r2SCAN+D3(BJ) gives 4H-NbSe2 in P-6m2 a formation energy of -0.99 eV per atom.